Simulation summary

Task: estimate the r2SCAN result for the 193Ir Mössbauer spectrum of Sr2IrPt3Sb4 (space group P-4m2).
Answer: Ir IS vs. Ir metal -0.94 mm/s

Task: estimate the r2SCAN result for W2As3 (space group P2_1/m).
Answer: average QTAIM atomic volume of W 15.1 Å³ and average QTAIM atomic volume of As 20.1 Å³

Task: estimate the r2SCAN result for MnRuPdGa (space group F-43m).
Answer: CIELAB lightness L* 76, redness (a*) -4, yellowness (b*) 0.00 and C*_ab 4

Task: estimate the r²SCAN shifted to the HSE06 gap result for PbVSbO6 (space group P312).
Answer: long-wavelength refractive index 2.41, electronic contribution to the dielectric constant 5.79, index of refraction n for 589 nm light 2.69, long-wavelength refractive-index anisotropy 0.024, birefringence at 589 nm 0.119 and energy at which direct absorption first reaches 1 per micrometre 2.30 eV